First-principles data

Formula; Symmetry; Functional; Electrons per atom (filled shells, I 5p); Band centre from the valence band top (filled shells, I 5p) [eV]
rhombohedral CsTl2YI6; R3; r²SCAN+rVV10; 5.4; -1.52